Computed values

PtSSe (C2/m)
functional: r2SCAN+D3(BJ)
remark: without LO-TO splitting
top optical phonon: 338 cm⁻¹

Ge3S2Se4 (P-3m1)
functional: r2SCAN+rVV10
lowest optical phonon at the zone centre (negative if imaginary): 19.63 cm⁻¹